## La2Pd4Ge3Si (P-4m2), neutral palladium vacancy (VPd) (site 1 of 3), 30-atom cell
r2SCAN+SOC results
DOS near EF (about ±0.4 eV): 0.519 states/eV per atom

## Bi2TiO5 (Cmc21), S substituting for O (1-fold site), 1 in 20
r2SCAN results
remark: doubtful: the cell isn't fully relaxed
substitutional energy: 2.65 eV

## Ni4AgIn (F-43m)
vdW-DF-cx results
remark: not the ground state; doubtful
DOS near EF (about ±0.4 eV): 1.047 states/eV per atom

## NbWS3Se (Pm)
TM results
DOS near EF (about ±0.2 eV): 0.419 states/eV per atom

## L11 AuCu
HSE06 results
remark: doubtful: it includes the strain energy of another functional's geometry
ΔHf: -0.01 eV per atom
experimental value: AuCu (phase not stated): formation enthalpy -4.46 kcal/mol (298.15 K)

## Ca3STe2 (P63/mmc)
PET-OMat-S (machine-learned potential) results
remark: without LO-TO splitting
maximum zone-center phonon frequency (no LO-TO splitting): 260 cm^-1

## HfB (Cmcm), (0 0 1)-oriented surface, 11.2 Å film
HISS results
remark: doubtful: it includes the strain energy of another functional's geometry
E_surf: 3.01 J/m^2

## HfV2B6 (P6/mmm), (10-10)-oriented surface, 18.2 Å film
PBEsol results
work function Φ: 5.38 eV

## ScHfPt (Pnma)
HSE06 results
DOS near EF (about ±0.4 eV): 0.432 states/eV per atom

## Zr6AlC4 (P21/m), neutral aluminum vacancy (VAl), 44-atom cell, from the pure elements
MACE-MPA-0 (machine-learned potential) results
E_f: 1.53 eV

## SrCoO6At (P312)
PBEsol results
remark: doubtful
orientationally averaged effective hole mass (harmonic average): 2.566 m_0

## Ca2Pd (P31m), Ag substituting for Pd (site 2 of 2), 1 in 9
PBEsol results
substitutional energy: 0.74 eV